Simulation summary

HSE06 on r2SCAN geometries gives He on an interstitial site at the Shockley partial with a 30° angle between Burgers vector and dislocation line in C (space group Fd-3m) (Burgers vector 1/6⟨112⟩, line along ⟨110⟩, glide plane (111), core structure: glide set, with its core atoms paired along the line, one defect per 10.1 Å of line) (remark: the same calculation in r2SCAN missed its lab check in Si) a segregation energy to the dislocation for charge state 0, sign chosen so that positive means attraction of 3.41 eV.

DFT (r2SCAN) predicts that Si on Ga's site at the As core of the perfect 60° dislocation in GaAs (space group F-43m) (Burgers vector 1/2⟨110⟩, line along ⟨110⟩, glide plane (111), core structure: glide set, with a 5/7 ring and a single period, one defect per 16.0 Å of line) (remark: this method missed its lab check in Si; includes the potential of a charged line, which depends on the cell) has a binding energy to the dislocation (positive = attractive) at a Fermi level 0.16 eV above the VBM of 0.52 eV and a binding energy to the dislocation (positive = attractive) at a Fermi level 0.72 eV above the VBM of 0.52 eV.

HSE06 on r2SCAN geometries gives Fe on In's site at the In core of the 30° Shockley partial in InP (space group F-43m) (Burgers vector 1/6⟨112⟩, line along ⟨110⟩, glide plane (111), core structure: glide set, with its core atoms paired along the line, one defect per 16.7 Å of line) (remark: the same calculation in r2SCAN missed its lab check in Si; includes the potential of a charged line, which depends on the cell) a binding energy to the dislocation (positive = attractive) at a Fermi level 0.83 eV above the VBM of 0.80 eV and a binding energy to the dislocation (positive = attractive) at a Fermi level 1.33 eV above the VBM of -0.08 eV.

HSE06 on r2SCAN geometries gives substitutional N on the C site at the C-core 90° Shockley partial in the basal plane of SiC (space group P6_3mc) (4H polytype, Burgers vector 1/3⟨1-100⟩, line along ⟨11-20⟩, glide plane (0001), core structure: glide set, with the single-period reconstruction, one defect per 12.3 Å of line) (remark: the same calculation in r2SCAN missed its lab check in Si; the clean core has a lower form, which was corrected for) a segregation energy to the dislocation for charge state +1, sign chosen so that positive means attraction of 0.55 eV.

HSE06 on r2SCAN geometries predicts that substitutional Y on the Ga site at a pure-screw threading dislocation (b = c) in GaN (space group P6_3mc) (Burgers vector [0001], line along [0001], lowest core structure found, one defect per 10.4 Å of line) (remark: the same calculation in r2SCAN missed its lab check in Si) has a segregation energy to the dislocation for charge state 0, sign chosen so that positive means attraction of 1.54 eV.

RPBE on PBEsol geometries predicts that substitutional Rh on the Nb site at the 1/2⟨111⟩ screw dislocation in Nb (space group Im-3m) (Burgers vector 1/2⟨111⟩, line along ⟨111⟩, one defect per 8.5 Å of line) (remark: the same calculation in r2SCAN missed its lab check in other metals; only the best place tried, as it's hardly bound or is repelled) has a defect–dislocation interaction energy, with attraction counted as positive of -0.05 eV.

dielectric-dependent r2SCAN hybrid on r2SCAN geometries gives Pd replacing Si at a full screw dislocation in Si (space group Fd-3m) (Burgers vector 1/2⟨110⟩, line along ⟨110⟩, core structure: glide set, reconstructed with a double period, one defect per 15.4 Å of line) (remark: the same calculation in r2SCAN missed its lab check) a segregation energy to the dislocation for charge state 0, sign chosen so that positive means attraction of 1.80 eV.

dielectric-dependent r2SCAN hybrid on r2SCAN geometries predicts that the O vacancy at the threading screw (c-type) dislocation in ZnO (space group P6_3mc) (Burgers vector [0001], line along [0001], lowest core structure found, one defect per 10.4 Å of line) (remark: the same calculation in r2SCAN missed its lab check in Si) has a segregation energy to the dislocation for charge state +2, sign chosen so that positive means attraction of 2.52 eV.

DFT-PBEsol predicts that Ge on Pt's site at the 1/2⟨110⟩ 60° dislocation in Pt (space group Fm-3m) (Burgers vector 1/2⟨110⟩, line along ⟨110⟩, glide plane (111), one defect per 8.3 Å of line) (remark: the same calculation in r2SCAN missed its lab check in other metals) has a defect–dislocation interaction energy, with attraction counted as positive of 0.58 eV.

DFT-PBEsol predicts that interstitial H at the ⟨100⟩ edge dislocation in Ta (space group Im-3m) (Burgers vector ⟨100⟩, line along ⟨011⟩, glide plane (011), one defect per 9.3 Å of line) (remark: the same calculation in r2SCAN missed its lab check) has a defect–dislocation interaction energy, with attraction counted as positive of 0.29 eV.

DFT (r2SCAN) gives Mn_Al at the Al core of the perfect 60° dislocation in AlAs (space group F-43m) (Burgers vector 1/2⟨110⟩, line along ⟨110⟩, glide plane (111), core structure: glide set, with a 5/7 ring and a single period, one defect per 16.1 Å of line) (remark: this method missed its lab check in Si; includes the potential of a charged line, which depends on the cell) a binding energy to the dislocation (positive = attractive) at a Fermi level 0.4 eV above the VBM of 1.23 eV and a binding energy to the dislocation (positive = attractive) at a Fermi level 1.21 eV above the VBM of 0.60 eV.

HSE06 on r2SCAN geometries gives the Te vacancy at the Cd-core 30° Shockley partial in CdTe (space group F-43m) (Burgers vector 1/6⟨112⟩, line along ⟨110⟩, glide plane (111), core structure: glide set, unreconstructed, one defect per 18.5 Å of line) (remark: the same calculation in r2SCAN missed its lab check in Si) a defect–dislocation interaction energy at EF = Eg/2 above the VBM, attraction counted as positive, charge 0 at the core and +2 in bulk of -0.06 eV, a segregation energy to the dislocation for charge state +2, sign chosen so that positive means attraction of -0.38 eV and a segregation energy to the dislocation for charge state 0, sign chosen so that positive means attraction of 0.67 eV.

HSE06 on r2SCAN geometries predicts that interstitial Pd at the 90° Shockley partial in Ge (space group Fd-3m) (Burgers vector 1/6⟨112⟩, line along ⟨110⟩, glide plane (111), core structure: glide set, with the double-period reconstruction, one defect per 16.1 Å of line) (remark: the same calculation in r2SCAN missed its lab check in Si; an electronic state is unsure) has a segregation energy to the dislocation for charge state 0, sign chosen so that positive means attraction of 0.84 eV.